Calculated properties

When the (001) facet of NbPdSi (niobium palladium silicide) (space group Pnma) (11.1 Å film) is calculated with PBEsol, the work function is 4.32 eV.
When neutral Cu at an interstitial site in Ge2Si (space group I-4m2) (30-atom cell) is calculated with PBEsol, the theoretical gap between filled and empty levels is 0.000 eV.